DFT results

Task: estimate the B3LYP-D4/C-PCM result for the aqueous cleavage of the Si-Si bond of SiH2(SiH3)-SiH3 (a cluster model of silicon) by HF2⁻ (4 further explicit waters, etchant at 1 mol/L, associative path) (remark: this method missed its lab check).
Answer: Gibbs energy rise at 25 °C (between the two points that set ωB97M-V's barrier) 120.3 kJ/mol

Q: What does B3LYP-D4/C-PCM give for Cd–Se oxidation by H2O2(aq) in CdSe modeled as the Cd(OH)(H2O)2-SeH cluster (stepwise oxidative pathway, 1 M etchant, 3 added explicit waters) (remark: this method missed its lab check; the metal has fewer neighbors than in many solids, so may react far more easily than its film; the metal may hold too few waters; ωB97M-V's barriers on metals are below measured ones)?
A: The Gibbs energy rise at 25 °C (between the two points that set ωB97M-V's barrier) is 87.0 kJ/mol.

Task: estimate the B3LYP-D4/C-PCM result for HF2⁻-induced splitting of SiF3-N(CH3)SiH3 (SiCN model cluster) at its Si–N bond under aqueous conditions (with 3 extra explicit water molecules and 1 M etchant, via an associative route) (remark: this method missed its lab check; ωB97M-V's Si-N barriers are far below those from measured etch rates).
Answer: Gibbs energy rise at 25 °C (between the two points that set ωB97M-V's barrier) 37.4 kJ/mol

Q: What does B3LYP-D4/C-PCM give for Ge–Ge bond cleavage in Ge(OH)3-GeH3 (Ge cluster model) by H2O, assisted by NH3, in aqueous solution (with 3 extra explicit water molecules and 1 M etchant, via an associative route) (remark: this method missed its lab check; ωB97M-V's barriers for Ge and SiGe are far above those from measured etch rates)?
A: The Gibbs energy rise at 25 °C (between the two points that set ωB97M-V's barrier) is 112.0 kJ/mol.

Q: What does B3LYP-D4/C-PCM give for water-induced Si–C bond rupture facilitated by aqueous NH3 in the organosilicate low-k model compound Si(OH)F2-CH3 (with 3 extra explicit water molecules and 1 M etchant, via an associative route) (remark: this method missed its lab check)?
A: The Gibbs energy rise at 25 °C (between the two points that set ωB97M-V's barrier) is 157.2 kJ/mol.

Task: estimate the B3LYP-D4/C-PCM result for the aqueous cleavage of the Sn-O bond of Sn(CH3)2(OH)-OSn(OH)2CH3 (a cluster model of a tin-oxo resist) by H2O2 (keeping its O-O bond) (3 further explicit waters, etchant at 1 mol/L, a path on which the metal first binds the new group) (remark: this method missed its lab check; rough, as its top isn't a saddle; the metal has fewer neighbors than in many solids, so may react far more easily than its film; the metal may hold too few waters; ωB97M-V's barriers on metals are below measured ones; forms with a further bridge, which can be much lower, were left out).
Answer: Gibbs energy rise at 25 °C (between the two points that set ωB97M-V's barrier) 22.2 kJ/mol

Task: estimate the B3LYP-D4/C-PCM result for Si–C bond cleavage by aqueous HF2⁻ in the low-k organosilicate cluster model Si(OH)3-CH3 (with 6 extra explicit water molecules and 1 M etchant, via an associative route) (remark: this method missed its lab check).
Answer: Gibbs energy rise at 25 °C (between the two points that set ωB97M-V's barrier) 174.1 kJ/mol

Task: estimate the B3LYP-D4/C-PCM result for hydrolytic cleavage of the silicon–nitrogen bond of the SiCN model compound Si(OH)3-N(CH3)SiH3 by H2O in an aqueous medium (model with 3 extra explicit waters, reacting associatively in pure water) (remark: this method missed its lab check; ωB97M-V's Si-N barriers are far below those from measured etch rates).
Answer: Gibbs energy rise at 25 °C (between the two points that set ωB97M-V's barrier) 82.2 kJ/mol

Q: What does B3LYP-D4/C-PCM give for Ge–Si oxidation by H2O2(aq) in SiGe modeled as the Ge(OH)F2-SiH3 cluster (stepwise oxidative pathway, 1 M etchant, 3 added explicit waters) (remark: this method missed its lab check; ωB97M-V's barriers for Ge and SiGe are far above those from measured etch rates)?
A: The Gibbs energy rise at 25 °C (between the two points that set ωB97M-V's barrier) is 70.2 kJ/mol.

Q: What does B3LYP-D4/C-PCM give for the reaction of the F⁻ anion with Hf(OH)F2–OHf(OH)3 (model compound for HfO2) that cleaves the Hf–O linkage in water (plus 3 explicit H2O, etchant conc. 1 M, route beginning with attachment of the incoming group to the metal) (remark: this method missed its lab check; the metal has fewer neighbors than in many solids, so may react far more easily than its film; the metal may hold too few waters; ωB97M-V's barriers on metals are below measured ones; forms with a further bridge, which can be much lower, were left out)?
A: The Gibbs energy rise at 25 °C (between the two points that set ωB97M-V's barrier) is 67.1 kJ/mol.

Q: What does B3LYP-D4/C-PCM give for the wet-etch step in which aqueous NH2OH, reacting through its O, breaks the W-O bond of WO2(OH)-OWO2OH (cluster model for WO3) (plus 3 explicit H2O, etchant conc. 1 M, route beginning with attachment of the incoming group to the metal) (remark: this method missed its lab check; the metal has fewer neighbors than in many solids, so may react far more easily than its film; the metal may hold too few waters; ωB97M-V's barriers on metals are below measured ones; forms with a further bridge, which can be much lower, were left out)?
A: The Gibbs energy rise at 25 °C (between the two points that set ωB97M-V's barrier) is 41.8 kJ/mol.

Q: What does B3LYP-D4/C-PCM give for In–As oxidation by H2O2(aq) in InAs modeled as the In(OH)2(H2O)-AsH2 cluster (stepwise oxidative pathway, 1 M etchant, 6 added explicit waters) (remark: this method missed its lab check; the metal has fewer neighbors than in many solids, so may react far more easily than its film; the metal may hold too few waters; ωB97M-V's barriers on metals are below measured ones)?
A: The Gibbs energy rise at 25 °C (between the two points that set ωB97M-V's barrier) is 104.8 kJ/mol.

Q: What does B3LYP-D4/C-PCM give for the solution-phase oxidation by HO2⁻ of the Si–Ge linkage in Si(GeH3)(OH)2–GeH3 (a cluster mimicking SiGe, with water as solvent) (etchant conc. 1 M, multistep oxidation, 0 extra explicit H2O) (remark: this method missed its lab check; with so few waters the barrier may be far off; ωB97M-V's barriers for Ge and SiGe are far above those from measured etch rates)?
A: The Gibbs energy rise at 25 °C (between the two points that set ωB97M-V's barrier) is 41.0 kJ/mol.

Task: estimate the B3LYP-D4/C-PCM result for HF2⁻-induced rupture of the Ge–Ge bond in the model germanium cluster GeH(GeH3)2-GeH3 in water with NH4⁺ present (reactants plus 3 explicit H2O, preformed etchant complex conc. 1 M, direct non-adduct route) (remark: this method missed its lab check; rough, as its top isn't a saddle; ωB97M-V's barriers for Ge and SiGe are far above those from measured etch rates).
Answer: Gibbs energy rise at 25 °C (between the two points that set ωB97M-V's barrier) 169.0 kJ/mol

Q: What does B3LYP-D4/C-PCM give for the aqueous oxidation of the Si-Sb bond of SiH2(OH)-SbH2 (a cluster model of antimony-doped silicon) by H2O2 with F⁻ (microsolvated by 3 additional waters, 1 M etchant with its components preassociated, oxidation via a stepwise route) (remark: this method missed its lab check)?
A: The Gibbs energy rise at 25 °C (between the two points that set ωB97M-V's barrier) is 67.8 kJ/mol.

Q: What does B3LYP-D4/C-PCM give for the wet-etch cleavage of the Si–O linkage of the Si cluster Si(SiH3)3–OH by water in aqueous medium (model with 3 extra explicit waters, reacting associatively in pure water) (remark: this method missed its lab check)?
A: The Gibbs energy rise at 25 °C (between the two points that set ωB97M-V's barrier) is 114.4 kJ/mol.

Task: estimate the B3LYP-D4/C-PCM result for the wet-etch step in which HF in water breaks the Ge-O bond of Ge(OH)3-OSiH3 (cluster model of the oxide formed on SiGe) (without additional explicit water molecules, etchant 1 mol L⁻¹, associative route) (remark: this method missed its lab check).
Answer: Gibbs energy rise at 25 °C (between the two points that set ωB97M-V's barrier) 76.9 kJ/mol